{"formula": "h-BN", "sg": "P63/mmc", "case": "interstitial W", "xc": "G0W0@r²SCAN + r²SCAN+rVV10 relaxation energies", "remark": "a lower state may be missing; spin-orbit coupling matters here, and is left out; less sure for a partly filled d or f shell; the host's gap may be too narrow; not converged with the cell's size; not checked against measurements", "transition level above valence band (+1/0) [eV]": 3.13}
{"formula": "monoclinic hafnium oxide", "case": "N(i)–H(i) complex, μ_tot(q = 0) = 0 μB, μ_tot(q = -1) = 1 μB", "xc": "DD-r²SCAN", "remark": "one charge is never the lowest (negative U)", "transition level above valence band (0/-1) [eV]": 4.20, "transition level below conduction band (0/-1) [eV]": 2.38}